Simulation summary

AuMn2Si [P4/mmm] by PET-OMat-S (machine-learned potential) => K_0 119 GPa
GaIn3Se2S2 [R3m] by MACE-MPA-0+D3(BJ) (machine-learned potential) => K_0 32 GPa
Cu3Au-type Ir3Nb by DFT (PBE) => K_0 318 GPa
Bi2PbCd [P-4m2] by DFT (PBE) => K_0 38 GPa
Be [P63/mmc] by PET-OMat-S (machine-learned potential) => K_0 120 GPa [measured: bulk modulus 115.7 GPa (hexagonal, single crystal, 200 K, Reuss value from single-crystal elastic constants)]
HfO2 [Fm-3m], at the lattice parameters of CeO2 by vdW-DF-cx+U => K_0 76 GPa [measured: unstrained HfO2 (PbCl2 type, Pnma): bulk modulus 340 GPa]
NiPt2Re [P4/mmm] by DFT (PBEsol) => K_0 308 GPa
ZrSiC2 [P3m1] by PET-MAD-S 1.6 (machine-learned potential) => K_0 165 GPa
Al4NPAs2 [Cm] by DFT (PBEsol) => K_0 86 GPa
Ga6ZnSiN8 [P-42m] by PET-OMat-S (machine-learned potential) => K_0 169 GPa
B2 LuAu [Pm-3m] by DFT (PBEsol) => K_0 109 GPa
Ba2ScBiO6 [P4/mmm] by MACE-MPA-0 (machine-learned potential) => K_0 107 GPa
silver subfluoride (Ag2F) [P-3m1] by SevenNet-0 (machine-learned potential) => K_0 89 GPa
SbTaO4 [Cmmm] by DFT (PBE) => K_0 150 GPa
cubic HgTe [F-43m] by PET-OMAD-S (machine-learned potential) => K_0 37 GPa [measured: bulk modulus 42.3 GPa (zincblende)]
Zn2CdSe3 [P3m1] by PET-OMAD-S (machine-learned potential) => K_0 57 GPa